DFT results

CCHCHC(O)CHC(a) → CHCHC(a) + CCHCO(a) on the rhodium (111) surface
functional: r2SCAN+rVV10//rev-vdW-DF2
remark: the same calculation in rev-vdW-DF2 missed its lab check; the slab's lower magnetic state isn't used
forward barrier E$_{a}$,fwd, referenced to the adsorbed reactant: 0.98 eV

scission of CH$_{3}$CCH* into CH$_{3}$CC* and H* on the (011) face of PtSi terminated by Si (axes b < a < c)
functional: RPBE//rev-vdW-DF2
forward barrier E$_{a}$,fwd, referenced to the adsorbed reactant: 1.85 eV
transition-state energy referenced to the vapor-phase reactant: 0.16 eV

PF$_{2}$* dissociation to PF* + F* on the NiAl(110) surface exposing both Al and Ni
functional: r2SCAN+rVV10//rev-vdW-DF2
remark: the same calculation in rev-vdW-DF2 missed its lab check
forward barrier E$_{a}$,fwd, referenced to the adsorbed reactant: 0.10 eV

reaction Ir(chd)* → Ir* + chd* on Ir(211), chd: 1,3-cyclohexadiene
functional: RPBE//rev-vdW-DF2
remark: the barrier may be far too high, as the path may not begin at the reactant's lowest pose; DFT didn't follow the whole path
forward barrier E$_{a}$,fwd, referenced to the adsorbed reactant: 0.63 eV

the reaction CH2CH2I* → CH2CHI* + H* on Mo(110)
functional: r2SCAN+rVV10//rev-vdW-DF2
remark: the same calculation in rev-vdW-DF2 missed its lab check; the path may rise further; only an estimate, as no saddle converged; a reactant or product has no intact minimum
forward barrier E$_{a}$,fwd, referenced to the adsorbed reactant: 0.13 eV

reaction SiHOH* → OH* + SiH* on Mo/Si-terminated tetragonal MoSi2(110)
functional: optB88-vdW//rev-vdW-DF2
remark: the same calculation in rev-vdW-DF2 missed its lab check
forward barrier E$_{a}$,fwd, referenced to the adsorbed reactant: 0.90 eV

the reaction Mo(NH3)(CO)* → Mo(NH3)* + CO* on Mo/N-terminated β-Mo2N(001)
functional: rev-vdW-DF2
remark: this method missed its lab check
forward barrier E$_{a}$,fwd, referenced to the adsorbed reactant: 0.48 eV

SiOC(CH$_{3}$)(CHC(CH$_{3}$)(O))_ad → acac_ad + Si_ad on ruthenium (0001), acac: acetylacetonate
functional: optB88-vdW//rev-vdW-DF2
remark: the same calculation in rev-vdW-DF2 missed its lab check
forward barrier E$_{a}$,fwd, referenced to the adsorbed reactant: 0.42 eV

decomposition of SiCl$_{2}$CH$_{3}$* into CH$_{3}$* + SiCl$_{2}$* on the Si-terminated (021) facet of TiSi$_{2}$ in the C49 structure (cell axes a < c < b)
functional: optB88-vdW//rev-vdW-DF2
remark: the same calculation in rev-vdW-DF2 missed its lab check
forward barrier E$_{a}$,fwd, referenced to the adsorbed reactant: 1.36 eV

the reaction CNH* → NH* + C* on Co/Si-terminated CoSi2(110)
functional: rev-vdW-DF2
remark: this method missed its lab check
forward barrier E$_{a}$,fwd, referenced to the adsorbed reactant: 1.03 eV

reaction Ru(CH2C(CH)CH2)* → Ru* + CH2C(CH)CH2* on Ru/Si-terminated CsCl-type RuSi(110)
functional: r2SCAN+rVV10//rev-vdW-DF2
remark: the same calculation in rev-vdW-DF2 missed its lab check
forward barrier E$_{a}$,fwd, referenced to the adsorbed reactant: 1.41 eV

scission of CH$_{3}$NH$_{2}$* into CH$_{2}$NH$_{2}$* and H* on the (011) face of IrSi terminated by Si (axes b < a < c)
functional: rev-vdW-DF2
remark: this method missed its lab check
forward barrier E$_{a}$,fwd, referenced to the adsorbed reactant: 1.56 eV
transition-state energy referenced to the vapor-phase reactant: -0.01 eV

the reaction CH3NH2* → CH2NH2* + H* on N/Ti-terminated TiN(100)
functional: rev-vdW-DF2
remark: this method missed its lab check
forward barrier E$_{a}$,fwd, referenced to the adsorbed reactant: 1.57 eV
transition-state energy referenced to the vapor-phase reactant: 0.55 eV

loss of one Cl atom from adsorbed AlH$_{3}$Cl to the W(110) surface, leaving AlH$_{3}$* and Cl*
functional: r2SCAN+rVV10//rev-vdW-DF2
remark: the same calculation in rev-vdW-DF2 missed its lab check
forward barrier E$_{a}$,fwd, referenced to the adsorbed reactant: 0.53 eV

the reaction CH3NHCH2* → CH3NHCH* + H* on Co(0001)
functional: r2SCAN+rVV10//rev-vdW-DF2
remark: the same calculation in rev-vdW-DF2 missed its lab check
forward barrier E$_{a}$,fwd, referenced to the adsorbed reactant: 0.61 eV

*SiCl$_{2}$N(C(CH$_{3}$)(NCH$_{3}$))(CH$_{3}$) → *Me-amd + *SiCl$_{2}$ on CoSi(100) (Co/Si-term.), Me-amd: N,N'-dimethylacetamidinate
functional: r2SCAN+rVV10//rev-vdW-DF2
remark: the same calculation in rev-vdW-DF2 missed its lab check; the slab's lower magnetic state isn't used
forward barrier E$_{a}$,fwd, referenced to the adsorbed reactant: 0.64 eV

reaction Sc(MeCp)* → Sc* + (MeCp)* on Al/Sc-terminated Al3Sc(111)
functional: r2SCAN+rVV10//rev-vdW-DF2
remark: the same calculation in rev-vdW-DF2 missed its lab check; a much lower path may exist; DFT didn't follow the whole path
forward barrier E$_{a}$,fwd, referenced to the adsorbed reactant: 2.44 eV

surface reaction (CH$_{3}$)$_{3}$CNH$_{2}$(a) → (CH$_{3}$)$_{3}$CNH(a) + H(a) on the N termination of ε-TaN(10-11)
functional: r2SCAN+rVV10//rev-vdW-DF2
remark: the same calculation in rev-vdW-DF2 missed its lab check
forward barrier E$_{a}$,fwd, referenced to the adsorbed reactant: 0.86 eV
transition-state energy referenced to the vapor-phase reactant: -1.30 eV

elementary step Al(C$_{2}$H$_{5}$)F* + * → Al(C$_{2}$H$_{5}$)* + F* on Al$_{3}$Ti(110) with Al termination
functional: RPBE//rev-vdW-DF2
forward barrier E$_{a}$,fwd, referenced to the adsorbed reactant: 0.48 eV

the reaction CH2N* → CH2* + N* on Si-terminated TiSi(210) (axes b < c < a)
functional: rev-vdW-DF2
remark: this method missed its lab check
forward barrier E$_{a}$,fwd, referenced to the adsorbed reactant: 1.56 eV

the reaction cyclo[C(CH2CH3)(SiI2)CHCHCHCH]* → cyclo[C(CH2CH3)(SiI)CHCHCHCH]* + I* on Ni/Si-terminated NiSi(111)
functional: rev-vdW-DF2
remark: this method missed its lab check
forward barrier E$_{a}$,fwd, referenced to the adsorbed reactant: 0.15 eV

the reaction CH2CH* → CH2* + CH* on Ni-terminated δ-Ni2Si(100) (axes b < a < c)
functional: rev-vdW-DF2
remark: this method missed its lab check
forward barrier E$_{a}$,fwd, referenced to the adsorbed reactant: 1.30 eV

dissociation of adsorbed HN(CH$_{3}$)$_{2}$ into N(CH$_{3}$)$_{2}$* and H* on Al-terminated θ-CuAl$_{2}$(001)
functional: r2SCAN+rVV10//rev-vdW-DF2
remark: the same calculation in rev-vdW-DF2 missed its lab check
forward barrier E$_{a}$,fwd, referenced to the adsorbed reactant: 0.98 eV
transition-state energy referenced to the vapor-phase reactant: -0.35 eV

CH(ads) → C(ads) + H(ads) on HfN(100) with Hf/N termination
functional: rev-vdW-DF2
remark: this method missed its lab check; the program warned about an electronic state
forward barrier E$_{a}$,fwd, referenced to the adsorbed reactant: 1.24 eV

elementary step SiF$_{2}$CH$_{3}$* + * → CH$_{3}$* + SiF$_{2}$* on tetragonal WSi$_{2}$(112) with Si termination
functional: r2SCAN+rVV10//rev-vdW-DF2
remark: the same calculation in rev-vdW-DF2 missed its lab check; only an estimate, as no saddle converged
forward barrier E$_{a}$,fwd, referenced to the adsorbed reactant: 0.88 eV

reaction CCHCHCHC* → CHCHCHC* + C* on Si-terminated ZrSi2(021) (axes c < a < b)
functional: rev-vdW-DF2
remark: this method missed its lab check
forward barrier E$_{a}$,fwd, referenced to the adsorbed reactant: 0.88 eV